First-principles data

Within r2SCAN, gamma-Ni31Si12 (remark: metallic, and in good metals electrons carry most of the heat) is found to have a bulk over shear modulus of 2.95, a longitudinal sound speed of 6.44 km/s, a transverse sound speed of 3.11 km/s, a mean sound speed of 3.50 km/s, a Debye temperature of 473 K and a minimum lattice thermal conductivity of 1.5 W/(m K).

tetragonal Pd9Cu2Bi (P4/mmm) was studied in r2SCAN (remark: metallic, and in good metals electrons carry most of the heat), where its bulk over shear modulus equals 4.30, its longitudinal sound speed equals 4.27 km/s, its transverse sound speed equals 1.80 km/s, its mean sound speed equals 2.03 km/s, its Debye temperature equals 245 K and its minimum lattice thermal conductivity equals 0.71 W/(m K).

Within r2SCAN, Zr2NiCu3Al2 (P3m1) (remark: metallic, and in good metals electrons carry most of the heat) is found to have a bulk over shear modulus of 1.91, a longitudinal sound speed of 6.04 km/s, a transverse sound speed of 3.35 km/s, a mean sound speed of 3.74 km/s, a Debye temperature of 450 K and a minimum lattice thermal conductivity of 1.2 W/(m K).

Within r2SCAN+rVV10, orthorhombic Co2TaTe2 (Pnma) (remark: metallic, and in good metals electrons carry most of the heat) is found to have a bulk over shear modulus of 1.85, a longitudinal sound speed of 3.06 km/s, a transverse sound speed of 1.72 km/s, a mean sound speed of 1.91 km/s, a Debye temperature of 210 K and a minimum lattice thermal conductivity of 0.49 W/(m K).

ilmenite NiTiO3 (R-3) was studied in r2SCAN+U, where its bulk over shear modulus equals 2.18, its longitudinal sound speed equals 7.99 km/s, its transverse sound speed equals 4.26 km/s, its mean sound speed equals 4.76 km/s, its Debye temperature equals 656 K and its minimum lattice thermal conductivity equals 2.0 W/(m K).

L12 UTl3 was studied in r2SCAN (remark: metallic, and in good metals electrons carry most of the heat), where its bulk over shear modulus equals 2.08, its longitudinal sound speed equals 2.68 km/s, its transverse sound speed equals 1.45 km/s, its mean sound speed equals 1.62 km/s, its Debye temperature equals 161 K and its minimum lattice thermal conductivity equals 0.35 W/(m K).

coulsellite (Na3CaMg3AlF14) was studied in r2SCAN, where its bulk over shear modulus equals 1.65, its longitudinal sound speed equals 6.82 km/s, its transverse sound speed equals 3.95 km/s, its mean sound speed equals 4.38 km/s, its Debye temperature equals 573 K and its minimum lattice thermal conductivity equals 1.6 W/(m K).

Within r2SCAN, SrAg3O4 (Pm-3n) (remark: metallic, and in good metals electrons carry most of the heat) is found to have a bulk over shear modulus of 3.81, a longitudinal sound speed of 4.96 km/s, a transverse sound speed of 2.19 km/s, a mean sound speed of 2.47 km/s, a Debye temperature of 305 K and a minimum lattice thermal conductivity of 0.90 W/(m K).

monoclinic As2Se2S (C2/m) was studied in r2SCAN+rVV10, where its bulk over shear modulus equals 1.28, its longitudinal sound speed equals 3.29 km/s, its transverse sound speed equals 2.04 km/s, its mean sound speed equals 2.25 km/s, its Debye temperature equals 233 K and its minimum lattice thermal conductivity equals 0.50 W/(m K).

Within r2SCAN+rVV10, monoclinic Ba6Pd2Au (C2/m) (remark: metallic, and in good metals electrons carry most of the heat) is found to have a bulk over shear modulus of 2.18, a longitudinal sound speed of 2.06 km/s, a transverse sound speed of 1.10 km/s, a mean sound speed of 1.23 km/s, a Debye temperature of 102 K and a minimum lattice thermal conductivity of 0.19 W/(m K).

LiBNH5 (Pbca) was studied in r2SCAN+rVV10, where its bulk over shear modulus equals 1.83, its longitudinal sound speed equals 5.87 km/s, its transverse sound speed equals 3.30 km/s, its mean sound speed equals 3.67 km/s, its Debye temperature equals 564 K and its minimum lattice thermal conductivity equals 1.8 W/(m K).

monoclinic Ga2SbOCl7 (P21/m) was studied in r2SCAN+rVV10, where its bulk over shear modulus equals 1.68, its longitudinal sound speed equals 2.53 km/s, its transverse sound speed equals 1.46 km/s, its mean sound speed equals 1.62 km/s, its Debye temperature equals 162 K and its minimum lattice thermal conductivity equals 0.34 W/(m K).